{"formula": "rocksalt lanthanum monoselenide", "sg": "Fm-3m, no. 225", "case": "(001) facet, slab thickness = 15.3 Å", "xc": "BLYP", "remark": "doubtful: it includes the strain energy of another functional's geometry", "surface energy per unit area [J/m2]": 0.3}